First-principles data

Crystal & Case & Functional & Remark & Result \\
\hline
silanol-terminated SiO₂ (α-cristobalite, (101) face) with 4.9 single ≡Si–OH sites per nm² & F atom (in a molecule with no bond to the surface; bonded to H; accepting 2 H bonds from O, donating an H bond to O) of intact adsorbed HF, θ = 0.61 nm⁻² & HSE06 ΔSCF on r²SCAN+rVV10 geometries & its lab check passed, but had no case like this & F 1s BE (vs. E_vac of the adsorbate-free surface, one-point calibration to experiment) 692.48 eV \\
amorphous Al₂O₃ with a surface OH density of 7.2 nm⁻² & F atom (bonded to Cl, and to Al of the surface) of intact adsorbed ClF3, θ = 0.90 nm⁻² & PBEsol ΔSCF on r²SCAN+rVV10 geometries & its lab check passed, but had no case like this; one small patch, and a learned potential made the glass; the surface is metastable, as it has a lower form; at best metastable, as a reacted form is lower & F 1s BE (vs. E_vac of the adsorbate-free surface, one-point calibration to experiment) 689.80 eV \\
bare monoclinic HfO2(-111) & F atom (bonded to Mo; F-Mo 1.84 Å) of intact adsorbed MoF6, coverage 0.76 per nm² & PBEsol ΔSCF on r²SCAN+rVV10 geometries & its lab check passed, but had no case like this; at best metastable, as a reacted form is lower; less sure, as electrons probably drifted into a level that the hole pulls down & F 1s BE (vs. E_vac of the adsorbate-free surface, one-point calibration to experiment) 690.33 eV \\
clean Ru(0001) & F atom (bonded to C; F-C 1.38 Å; one of 2 alike) of intact adsorbed hexafluorobutadiene, θ = 0.99 nm⁻² & PBEsol ΔSCF on r²SCAN+rVV10 geometries & its lab check passed, but had no case like this & F 1s core-level binding energy relative to E_F (calibrated against one experimental peak) 685.07 eV \\
silicon (100) surface in the 2×1 reconstruction with one hydrogen atom bonded to each dimer atom & F atom (bonded to Si of the surface; one of 3 alike) of reacted ClF3 (split into Cl (on Si) and 3 × F (on Si)), θ = 0.85 nm⁻² & r²SCAN ΔSCF on r²SCAN+rVV10 geometries & other products may be lower & F 1s BE (vs. E_vac of the adsorbate-free surface, one-point calibration to experiment) 690.72 eV \\
amorphous Si3N4 with 4.3 NH2 and 4.3 NH per nm² & F atom (bonded to Si of the surface) of reacted SiF4 (split into F3Si (on N) and F (on Si)), coverage 0.86 per nm² & PBEsol ΔSCF on r²SCAN+rVV10 geometries & its lab check passed, but had no case like this; one small patch, and a learned potential made the glass; the surface is metastable, as it has a lower form; other products may be lower & F 1s BE (vs. E_vac of the adsorbate-free surface, one-point calibration to experiment) 689.78 eV \\
bare Mo(110) & F atom (bonded to 3 Mo of the surface; one of 2 alike) of reacted MoF6 (split into F4Mo (on Mo) and 2 × F (on Mo)), coverage 0.89 per nm² & PBEsol ΔSCF on r²SCAN+rVV10 geometries & its lab check passed, but had no case like this; other products may be lower & F 1s core-level binding energy relative to E_F (calibrated against one experimental peak) 684.73 eV \\
clean RuAl(110) surface & F atom (bonded to C, and to Ru of the surface) of intact adsorbed CF3, θ = 1.00 nm⁻² & RPBE ΔSCF on r²SCAN+rVV10 geometries & its lab check passed, but had no case like this; at best metastable, as a reacted form is lower & F 1s core-level binding energy relative to E_F (calibrated against one experimental peak) 685.41 eV \\